First-principles data

| Compound | Symmetry | Case | Method | Remark | Result |
|---|---|---|---|---|---|
| monoclinic O2 Si1 | C2/c, monoclinic | Te at the Si position (site 1 of 2), 1 out of 12 | HSE06 | - | substitution energy 7.3 eV |
| Pt4Cu3Sn | I4/mmm | (100) surface, 6.0 Å film | HSE06 | - | work function 4.8 eV |
| monoclinic Ge5 Si1 | C2, monoclinic | neutral Ge-site vacancy (site 2 of 6), 48-atom simulation cell | TASK | - | theoretical widest gap near the Fermi level 0.216 eV; theoretical gap between filled and empty levels 0.216 eV |
| tetragonal Al5 Ni4 Ti1 | P4/mmm, tetragonal | - | GGA-PBEsol | - | volume 13 Å³/atom |
| Sc2Zr3Zn2 | R3m | (11-20) surface, 7.2 Å film | GGA-PBEsol | - | surface energy 1.6 J/m2 |
| monoclinic Co5 Mg2 Ru3 Zr6 | Pm, monoclinic | - | GGA-PBEsol | - | formation energy -0.4 eV/atom |
| monoclinic In2 P1 Sb1 (010) surface | Cm, monoclinic | film thickness 4.4 Å | r²SCAN | - | theoretical smallest direct gap 1.902 eV |
| monoclinic Ac1 Bi1 K2 Te4 | P2/m, monoclinic | - | r²SCAN | - | shear modulus (Hill average) 15.32 GPa; Young's modulus (Hill average) 38.41 GPa; Poisson's ratio (Hill average) 0.254; longitudinal speed of sound in a polycrystal 2.942 km/s; transverse speed of sound in a polycrystal 1.690 km/s; elastic Debye temperature 163.9 K |
| hexagonal C2 Ga1 Mn4 Zn1 | P-6m2, hexagonal | neutral C-site vacancy, 32-atom simulation cell | r²SCAN | - | mean outward shift of the defect site's first shell of neighbours 0.040 Å; largest shift of a host atom 0.051 Å |
| hexagonal As1 Hf4 P2 Sb1 (11-20) surface | P-6m2, hexagonal | film thickness 3.7 Å | r²SCAN | - | mean distance to the nearest neighbour 2.574 Å; distance between the film's outermost nuclei 3.416 Å; shortest distance between two atoms 2.516 Å |
| hexagonal C1 Sc1 Te1 Y1 (11-20) surface | P6$_3$mc, hexagonal | film thickness 9.2 Å | GGA-PBEsol | - | electron affinity 4.0 eV |
| FeGa3 | P42/mnm | Se substituting for Ga (3-fold site), 1 in 24 | r2SCAN+rVV10 | doubtful | net spin moment of the cell 1 μB; largest spin moment on one atom 0.675 μB |
| rhombohedral Sb4 Se1 Te5 | R3m, rhombohedral | S at the Se position, 1 out of 4 | LDA | - | substitution energy 0.0 eV |
| Mg2SSe | Pmmn | (100) surface, 5.6 Å film | HSE06@PBE | - | electron affinity 3.9 eV |
| Nb6VPd | I4/mmm | - | mBEEF | - | density of states within about 0.4 eV of the Fermi level 1.021 states/eV per atom |
| orthorhombic Ag2 Au3 Cu1 In4 Sn2 | Fmm2, orthorhombic | - | HSE06 | - | formation energy -0.1 eV/atom |
| Mn5Si3-type Y$_5$Si$_3$ | - | Ta at the Y position (15-fold site), 1 out of 20 | mBEEF | - | density of states within about 0.4 eV of the Fermi level 0.558 states/eV per atom |
| As2 Be1 K2 Rb2 | - | (11-20)-oriented film, thickness ≈ 8 Å, indices referred to the ordered cell, Mg substituted for the outermost Be | SOGGA | - | ionization energy 2.9 eV |
| hexagonal C2 Mo3 N2 Ta1 | P-6m2, hexagonal | P at the C position, 1 out of 8 | r²SCAN | - | lattice constant a 2.941 Å; lattice constant c 11.44 Å; mean distance from the doped site to its 6 nearest neighbours 2.347 Å; change in volume per atom 2.985 % |
| rhombohedral Al4 Co1 Ir2 | R-3m, rhombohedral | neutral interstitial Al, 28-site supercell, all Δμ = 0 relative to the elemental phases | GGA-PBEsol | - | formation energy -0.3 eV |
| Mo1 O4 Zn1 | - | Cd at the Zn position in a sheet, 1 out of 6 | HSE06 | doubtful: it includes the strain energy of another functional's geometry | substitution energy 0.8 eV |
| hexagonal Nb1 Rh6 Zr1 | P6$_3$/mmc, hexagonal | neutral Nb-site vacancy, 48-site supercell, all Δμ = 0 relative to the elemental phases | SevenNet-0 (machine-learned potential) | - | formation energy 3.7 eV |
| rhombohedral Ba1 Ga2 Ni1 (11-20) surface | R-3m, rhombohedral | film thickness 8.3 Å | r²SCAN | doubtful | density of states within about 0.2 eV of the Fermi level 0.909 states/eV per atom |
| tetragonal Co1 Fe2 Si1 | I4/mmm, tetragonal | - | r²SCAN | - | density of states within about 0.4 eV of the Fermi level 0.760 states/eV per atom; spin polarisation near the Fermi level -56.32 %; largest spin moment on one atom 2.374 μB |
| monoclinic Cr1 N6 Ti3 Zr2 | C2/m, monoclinic | - | TM | - | density of states within about 0.4 eV of the Fermi level 0.387 states/eV per atom; spin polarisation near the Fermi level -6.45 %; largest spin moment on one atom 2.153 μB |
| Cr2PdTe6 | - | neutral Cr vacancy in a sheet, 36-atom cell, from the pure elements | PET-OMat-S (machine-learned potential) | - | formation energy 1.8 eV |
| trigonal Mo3 Se3 Te5 V1 | P3m1, trigonal | neutral antisite vanadium on the Mo sublattice (site 2 of 3), 36-atom simulation cell | LDA | - | density of states within about 0.4 eV of the Fermi level 0.396 states/eV per atom; spin polarisation near the Fermi level -7.78 %; net spin moment of the cell 2.629 μB; largest spin moment on one atom 1.140 μB |
| orthorhombic As1 Si2 Zr5 | Fmmm, orthorhombic | neutral N interstitial, 32-atom simulation cell | r²SCAN | - | largest shift of a host atom 0.063 Å |
| monazite-type CaSeO$_4$ | P2$_1$/c, monoclinic | neutral Li interstitial, 24-atom simulation cell | AM05 | - | net spin moment of the cell 1 μB; largest spin moment on one atom 0.282 μB |
| wolframite-type ScTaO$_4$ | - | Al at the Ta position, 1 out of 4 | HSE06 | - | lattice constant a 4.758 Å; lattice constant b 5.671 Å; lattice constant c 5.096 Å; mean distance from the doped site to its 6 nearest neighbours 1.911 Å; change in volume per atom -1.398 % |
| CrPS3Te | C2/m | sheet, 2 layers | rVV10 | - | largest spin moment on one atom 2.729 μB |
| SnGeTe2 | Fdd2 | (100) surface, 19.4 Å film | HISS+SOC | - | theoretical smallest direct gap 0.569 eV |